Q: What does r2SCAN+rVV10 give for amorphous Sn71In20Ga9 oxide (remark: a learned potential made the glass; this method failed its lab check; its conductivities tend to be low)?
A: The Allen-Feldman thermal conductivity (600 K) is 0.942 W/(m K).

Q: What does r2SCAN+rVV10 give for amorphous Y70Al11Zr10Hf9 oxide (remark: a learned potential made the glass; this method failed its lab check; its conductivities tend to be low)?
A: The Allen-Feldman thermal conductivity (100 K) is 0.465 W/(m K), the Allen-Feldman thermal conductivity (150 K) is 0.642 W/(m K), the Allen-Feldman thermal conductivity (200 K) is 0.762 W/(m K), the Allen-Feldman thermal conductivity (250 K) is 0.842 W/(m K), the Allen-Feldman thermal conductivity (400 K) is 0.962 W/(m K) and the Allen-Feldman thermal conductivity (500 K) is 0.997 W/(m K).

Q: What does r2SCAN+rVV10 give for melt-quenched amorphous As–Sb–Te (20 at.% As, 27 at.% Sb and 53 at.% Te) (remark: a learned potential made the glass; this method failed its lab check; its conductivities tend to be low)?
A: The Allen-Feldman thermal conductivity (600 K) is 0.146 W/(m K).

Q: What does r2SCAN+rVV10 give for amorphous Al39B22Ca20Si19 oxide (remark: a learned potential made the glass; this method failed its lab check; its conductivities tend to be low)?
A: The Allen-Feldman thermal conductivity (100 K) is 0.443 W/(m K), the Allen-Feldman thermal conductivity (150 K) is 0.623 W/(m K), the Allen-Feldman thermal conductivity (200 K) is 0.746 W/(m K), the Allen-Feldman thermal conductivity (250 K) is 0.832 W/(m K), the Allen-Feldman thermal conductivity (400 K) is 0.975 W/(m K) and the Allen-Feldman thermal conductivity (500 K) is 1.02 W/(m K).

Task: estimate the r2SCAN+rVV10 result for melt-quenched amorphous Ga-doped In₂O₃ (22 cation % Ga) (remark: a learned potential made the glass; this method failed its lab check; its conductivities tend to be low).
Answer: Allen-Feldman thermal conductivity (600 K) 0.892 W/(m K)

Q: What does r2SCAN+rVV10 give for melt-quenched amorphous Si₀.₇₄P₀.₂₆Ox (remark: a learned potential made the glass; the cells have voids; this method failed its lab check; its conductivities tend to be low)?
A: The Allen-Feldman thermal conductivity (600 K) is 1.00 W/(m K).

Q: What does r2SCAN+rVV10 give for melt-quenched amorphous Sb–Se (6 at.% Sb and 94 at.% Se) (remark: a learned potential made the glass; this method failed its lab check; its conductivities tend to be low)?
A: The Allen-Feldman thermal conductivity (600 K) is 0.136 W/(m K).

Q: What does r2SCAN+rVV10 give for amorphous Al69Si23Ca8 oxide (remark: a learned potential made the glass; this method failed its lab check; its conductivities tend to be low)?
A: The Allen-Feldman thermal conductivity (600 K) is 1.48 W/(m K).

Q: What does r2SCAN+rVV10 give for melt-quenched amorphous germanium-tellurium (40 at.% Ge and 60 at.% Te) (remark: a learned potential made the glass; this method failed its lab check; its conductivities tend to be low)?
A: The Allen-Feldman thermal conductivity (100 K) is 0.146 W/(m K), the Allen-Feldman thermal conductivity (150 K) is 0.152 W/(m K), the Allen-Feldman thermal conductivity (200 K) is 0.155 W/(m K), the Allen-Feldman thermal conductivity (250 K) is 0.156 W/(m K), the Allen-Feldman thermal conductivity (400 K) is 0.157 W/(m K) and the Allen-Feldman thermal conductivity (500 K) is 0.157 W/(m K).

Task: estimate the r2SCAN+rVV10 result for melt-quenched amorphous TiBiOx (Ti:Bi = 83:17) (remark: a learned potential made the glass; this method failed its lab check; its conductivities tend to be low).
Answer: Allen-Feldman thermal conductivity (100 K) 0.455 W/(m K), Allen-Feldman thermal conductivity (150 K) 0.677 W/(m K), Allen-Feldman thermal conductivity (200 K) 0.839 W/(m K), Allen-Feldman thermal conductivity (250 K) 0.954 W/(m K), Allen-Feldman thermal conductivity (400 K) 1.14 W/(m K) and Allen-Feldman thermal conductivity (500 K) 1.20 W/(m K)

Task: estimate the r2SCAN+rVV10 result for amorphous Si61K30Mg9 oxide (remark: a learned potential made the glass; the cells have voids; this method failed its lab check; its conductivities tend to be low).
Answer: Allen-Feldman thermal conductivity (600 K) 0.750 W/(m K)

Q: What does r2SCAN+rVV10 give for melt-quenched amorphous silicon-carbon (86 at.% Si and 14 at.% C, 2.503 g/cm3) (remark: a learned potential made the glass; this method failed its lab check; its conductivities tend to be low)?
A: The Allen-Feldman thermal conductivity (600 K) is 0.823 W/(m K).

Q: What does r2SCAN+rVV10 give for melt-quenched amorphous Si–Sb–Te–Se (22 at.% Si, 12 at.% Sb, 27 at.% Te and 39 at.% Se) (remark: a learned potential made the glass; this method failed its lab check; its conductivities tend to be low)?
A: The Allen-Feldman thermal conductivity (100 K) is 0.111 W/(m K), the Allen-Feldman thermal conductivity (150 K) is 0.117 W/(m K), the Allen-Feldman thermal conductivity (200 K) is 0.120 W/(m K), the Allen-Feldman thermal conductivity (250 K) is 0.122 W/(m K), the Allen-Feldman thermal conductivity (400 K) is 0.125 W/(m K) and the Allen-Feldman thermal conductivity (500 K) is 0.126 W/(m K).

Q: What does r2SCAN+rVV10 give for amorphous Si77Al13La10 oxide (remark: a learned potential made the glass; the cells have voids; this method failed its lab check; its conductivities tend to be low)?
A: The Allen-Feldman thermal conductivity (100 K) is 0.398 W/(m K), the Allen-Feldman thermal conductivity (150 K) is 0.557 W/(m K), the Allen-Feldman thermal conductivity (200 K) is 0.671 W/(m K), the Allen-Feldman thermal conductivity (250 K) is 0.753 W/(m K), the Allen-Feldman thermal conductivity (400 K) is 0.902 W/(m K) and the Allen-Feldman thermal conductivity (500 K) is 0.956 W/(m K).

Task: estimate the r2SCAN+rVV10 result for melt-quenched amorphous hafnium tellurium oxide (Te/(Hf+Te) = 0.09) (remark: a learned potential made the glass; this method failed its lab check; its conductivities tend to be low).
Answer: Allen-Feldman thermal conductivity (100 K) 0.392 W/(m K), Allen-Feldman thermal conductivity (150 K) 0.538 W/(m K), Allen-Feldman thermal conductivity (200 K) 0.651 W/(m K), Allen-Feldman thermal conductivity (250 K) 0.735 W/(m K), Allen-Feldman thermal conductivity (400 K) 0.872 W/(m K) and Allen-Feldman thermal conductivity (500 K) 0.914 W/(m K)

Q: What does r2SCAN+rVV10 give for melt-quenched amorphous Ge–As–Te (32 at.% Ge, 38 at.% As and 30 at.% Te) (remark: a learned potential made the glass; this method failed its lab check; its conductivities tend to be low)?
A: The Allen-Feldman thermal conductivity (100 K) is 0.149 W/(m K), the Allen-Feldman thermal conductivity (150 K) is 0.158 W/(m K), the Allen-Feldman thermal conductivity (200 K) is 0.162 W/(m K), the Allen-Feldman thermal conductivity (250 K) is 0.164 W/(m K), the Allen-Feldman thermal conductivity (400 K) is 0.166 W/(m K) and the Allen-Feldman thermal conductivity (500 K) is 0.166 W/(m K).